Calculated properties

- Br/Si(111) at a coverage of one Br on every top-layer Si atom, etch step (*Si)3SiBr + MeOH(g) → (*Si)3Si(OCH3) + HBr(g) (MeOH replacing Br), cell area 1.15 nm²: transition-state theory on HSE06-D3(BJ)//r²SCAN+rVV10 with a CCSD(T) cluster correction (remark: r2SCAN+rVV10 missed its lab check on barriers) decadic logarithm of the barrier-crossing frequency per vacant site in s⁻¹ from the gas at 1 Torr and 25 °C -41.4, decadic logarithm of the barrier-crossing frequency per vacant site in s⁻¹ from the gas at 1 Torr and 250 °C -23.7, decadic logarithm of the barrier-crossing frequency per vacant site in s⁻¹ from the gas at 1 Torr and 600 °C -14.2, log₁₀[k(25 °C)/s⁻¹] for reaction from the adsorbed complex -34.9, log₁₀[k(250 °C)/s⁻¹] for reaction from the adsorbed complex -16.1
- CoH(PF3)4(g) + 2 SiH3N(CH3)2(g) → CoSi2(s) + 4 PF3(g) + 2 CH3NCH2(g) + 9/2 H2(g): ωB97M(2) with measured sublimation enthalpies and rev-vdW-DF2's formation energy of the solid (remark: the same calculation in ωB97M-V missed its lab check) ΔrH(298 K) 5.12 eV
- bare monoclinic ZrO2(-111), Co atom (bonded to 5 C and Co; one of 2 alike) of intact adsorbed dicobalt hexacarbonyl tert-butylacetylene, coverage 0.75 per nm²: HSE06 ΔSCF on r²SCAN+rVV10 geometries (remark: its lab check passed, but had no case like this; its calibration, in a metal, may not carry over; at best metastable, as a reacted form is lower; less sure for a transition metal in a compound) Co 2p3/2 binding energy (referenced to the vacuum level of the adsorbate-free surface, calibrated to one measured line) 785.48 eV
- clean Al(111), band of the rock of CH3 bonded to N (mixed with the motion of the slab's own bonds; Al-N stretch of N bonded to Al and two C; the 4th highest in wavenumber of 4 such; one mode per cell) at the reacting site after the step SiMe3(NMe2) → SiMe3* + NMe2*, 1.1 nm² surface cell: rev-vdW-DF2 (remark: not checked against measurements; the product may have lower forms) IR band intensity per simulation cell (electric field along the surface normal) 0.7 km/mol
- polar o-phase of Hf0.5Zr0.5O2 (Pca2₁), ε = -1% (biaxial), (101) film, Hf16Zr16O64 SQS supercell, uniform P reversal, oxygen moving across the cation planes via a Pbcm structure: DFT-PBEsol (remark: the same calculation in r2SCAN+rVV10 missed its lab check; real films switch at far lower fields) intrinsic coercive field for forward switching, from the steepest slope of the energy path 15.5 MV/cm, backward intrinsic coercive field (maximum-slope estimate from the switching path) 15.6 MV/cm
- sapphire (alumina), La–Cu defect pair (La_Al–Cu_i), charge +3, spin 1, about C1 symmetry, nucleus: Cu with 6 O at 1.87 to 1.93 Å and 1 Al at 2.27 Å, part of the defect and with the most spin: DD-PBE0 on HSE06 geometries (remark: transition-metal guests' couplings missed their lab check; the orbital term is left out, and may be large) ⁶³Cu anisotropic hyperfine constant b (A∥ = a + 2b) -10.0 MHz
- gas-phase ion-pair formation e⁻ + NiF(iPr-amd) → NiF⁻ + iPr-amd⁺ (rearranged) + e⁻, iPr-amd: N,N'-diisopropylacetamidinato: ωB97M-V//ωB97X-D3(BJ) (remark: not checked against measurements; a ground state's spin is unsure; an electronic state is unsure) thermochemical threshold Eth(0 K) 7.92 eV
- amorphous In-Ga-O with In:Ga = 1:1, O atom (neighbours Ga at 1.84 Å (which has 3 O), In at 2.15 Å (6 O), In at 2.16 Å (5 O); 2.44 Å from the defect) at an O vacancy holding one H (charge -1; as H on metal; the missing O was bonded to 2 In and 1 Ga; nearest metals Ga at 1.5 Å, In at 1.8 Å, In at 2.3 Å, Ga at 3.0 Å and Ga at 3.3 Å): LAK ΔSCF on r²SCAN geometries (remark: not checked against measurements; a learned potential made the glass; it may ionize in a larger cell; metals trap two of the electrons, and in HSE06 such forms are almost never as stable as charge +1; without the cell's charged background, about 0.2 eV higher per unit of positive charge) EB(O 1s) − ⟨EB(O 1s, defect-free film)⟩ -0.87 eV
- HI* dissociation into H* and I* on Cl-covered Mo(110) (8.9 Cl atoms nm⁻²), supercell area of 1.12 nm²: harmonic transition-state theory on r²SCAN+rVV10//rev-vdW-DF2 (remark: the same calculation in rev-vdW-DF2 missed its lab check on clean surfaces' barriers; the layer rearranges into a higher form than its reference, and a lower one may exist; the barrier may be too low, as DFT didn't follow the whole path) log10 of the forward rate constant in s⁻¹ at 200 °C 7.1, log10 of the forward rate constant in s⁻¹ at 300 °C 7.9, log10 of the forward rate constant in s⁻¹ at 400 °C 8.5, log10(k_rev/s⁻¹) at 300 °C, per site at unit coverages 1.2, decadic logarithm of the reactive sticking coefficient at 300 °C in the absence of blocking by the layer -4.4
- amorphous In-Ga-O with In:Ga = 2:1, O atom (bonded to 3 In and 1 Ga; 3.89 Å from the defect) at interstitial H (charge +1; as a hydroxyl; nearest metals Ga at 2.2 Å, Ga at 2.5 Å, In at 2.7 Å, In at 2.8 Å and Ga at 2.8 Å): HSE06 on r²SCAN geometries (remark: such values missed their lab check; a learned potential made the glass) oxygen-17 quadrupolar coupling C_Q -3.63 MHz
- freestanding HfO2 membrane with (001) faces and 6 cation layers, derived from the polar oIII polymorph (Pca2_1), polar axis c, 1×2 cell, with 2 × (OH⁻ added on the positive face and H⁺ added on the negative face), doped with 1 N for O and 1 F for O per 52 Å² cell, dopants in the outermost cation layer at the polarization's positive face: LDA on r²SCAN+rVV10 geometries (remark: not checked against measurements; includes a lasting rearrangement of the host) ΔE_sol for host + HF + NH3 → N-doped host + H2O 0.266 eV per N
- pentatitanium trisilicide (No. 193), La atom occupying a Ti lattice site (La_Ti), lowest-energy inequivalent site, rich limits bounded by the elemental phases or spontaneous vacancy formation, competing compounds not considered: RPBE on r²SCAN geometries (remark: not checked against measurements) La impurity formation energy in the Ti-rich limit, referenced to bulk La 2.21 eV, La impurity formation energy in the Si-rich limit, referenced to bulk La 1.01 eV